normally bonded Si-Si pair close to the interface in SiO2-on-Si(001) model 3, 1.6 Å into the Si from interface 1, total charge 0, reaction: Si-Si + H2S → Si-SH + H-Si | r2SCAN + harmonic transition-state theory (remark: one path at one site in one model; an end point may not be fully relaxed; more than one step, with one saddle converged; the products have a lower arrangement; only H's modes are counted, with one too many at the saddle; no tunnelling; not checked against measurements) | KIE (k_H/k_D) of the reverse reaction at 125 °C 1.1 | KIE (k_H/k_D) of the reverse reaction at 400 °C 1.0